Computed values

Task: estimate the hybrid DFT (HSE06) result for a Si vacancy near the SiO₂/Si₀.₇₅Ge₀.₂₅(001) interface (Si₀.₇₅Ge₀.₂₅ strained to Si) (0.9 Å into the Si0.75Ge0.25 from interface 1) (remark: one site in one model; one charge is only metastable; the defect moves or rebonds away from this site; includes a wider rearrangement of the stack; its rebonding leaves an atom further out short of a bond; this method missed its lab check).
Answer: transition level above valence band of Si0.75Ge0.25 (-1/-2) 1.06 eV